DFT results

| crystal | space group | functional | remark | calculated gap between occupied and unoccupied bands at the sampled k-points (may overestimate the band gap, reported as 0 below 0.1 eV) [eV] |
|---|---|---|---|---|
| TmMn12Fe | Fm-3c | DFT (PBE) | 4f levels left out | 0.00 |
| FeGa2P3O12 | C2 | r2SCAN meta-GGA | - | 2.30 |
| Y4Ni16B3C | P-6m2 | DFT (PBE) | - | 0.00 |
| RbMgFeF6 | Imma | PBE+U | - | 3.78 |